With DFT-r2SCAN, we obtain for the (001) surface of LaNi2P2 (space group I4/mmm) (no spin) an electron work function of 1.86 eV.

Calculations on the (110) surface of Fe4Co (space group I4/mmm) with DFT-r2SCAN yield an electron work function of 4.91 eV.

Calculations on the (010) surface of CrB-type YCo with r²SCAN+rVV10 yield an electron work function of 3.17 eV.

With r²SCAN+rVV10, we obtain for the (001) surface of Pd9S (space group I4/mmm) an electron work function of 5.29 eV.

With DFT-r2SCAN, we obtain for the (211) surface of Hf2ZrSi2 (space group P4/mbm) an electron work function of 3.78 eV.

With DFT-r2SCAN, we obtain for the (11-21) surface of ThFe5 (space group P6/mmm) an electron work function of 3.73 eV.

With r²SCAN+rVV10, we obtain for the (110) surface of IrSiTe (space group Fdd2) an electron work function of 4.74 eV.

With DFT-r2SCAN, we obtain for the (001) surface of Sc8ThGe2S8 (space group Cmcm) an electron work function of 3.66 eV.